Crystal & Space group & System & Functional & Remark & Substitution energy [eV] \\
\hline
pyrite-type PbO2 & - & In substituting for Pb (In_Pb), on 1 of 8 sublattice sites & DFT-PBEsol & - & -0.2 \\
Fe3Co4NiB4 & Cmm2 & Zn substituting for Fe (Zn_Fe) (next to 4 B, 8 Co, 1 Fe and 2 Ni), on 1 of 9 sublattice sites & DFT (r2SCAN) & - & 1.0 \\
CdHgSeTe & P3m1 & P substituting for Se (P_Se) (site 1 of 3), on 1 of 9 sublattice sites & DFT-PBEsol & - & 1.3 \\
L12 TiPd3 & - & Ni substituting for Ti (Ni_Ti), on 1 of 8 sublattice sites & MACE-MPA-0 (machine-learned potential) & - & 2.1 \\
Si8CGe7 & Pmm2 & Sb substituting for Si (site 4 of 6), 1 in 16 & PET-OMAD-S (machine-learned potential) & - & 0.9 \\
ordered GaAs0.5Sb0.5 & Pmn21 & Zn substituting for Ga (Zn_Ga) (site 3 of 4), on 1 of 16 sublattice sites & PET-OMAD-S (machine-learned potential) & - & 0.4 \\
β-TaNO & P21/c & Pt substituting for Ta, 1 in 8 & N12 & - & 8.4 \\
KNbO3 & Pm & Hf substituting for K (Hf_K), on 1 of 6 sublattice sites & DFT (r2SCAN) & doubtful & 0.3 \\
Pb6Sn2Se7Te & Pm & S substituting for Se (S_Se) (site 4 of 7), on 1 of 14 sublattice sites & DFT (r2SCAN) & - & 0.1 \\
ScHfSb & P4/nmm & Mg substituting for Sc (Mg_Sc), on 1 of 8 sublattice sites & optB86b-vdW & doubtful: it includes the strain energy of another functional's geometry & 0.9 \\
Pd6Ge2Sb & P31m & Pb substituting for Sb (Pb_Sb), on 1 of 6 sublattice sites & DFT (r2SCAN) & doubtful & 0.6 \\
BaYCuTe3 & Cmcm & Sb substituting for Te (Sb_Te) (6-fold site), on 1 of 18 sublattice sites & r2SCAN+rVV10 & doubtful & 1.9 \\
HfZrS3Te & P2/m & Sc substituting for Hf (4-fold site), 1 in 4 & r2SCAN+D3(BJ)-ATM & - & -0.2 \\
Nb5Te4 & I4/m & Mo substituting for Nb (Mo_Nb) (12-fold site), on 1 of 15 sublattice sites & optPBE-vdW & doubtful: it includes the strain energy of another functional's geometry & -0.2 \\
Hf2Cr3Mn & R-3m & Zr substituting for Hf (Zr_Hf), on 1 of 8 sublattice sites & DFT-PBEsol & - & 0.2 \\
A15 Nb3Al & Pm-3n & Ag substituting for Al, 1 in 8 & DFT (r2SCAN) & - & 1.5 \\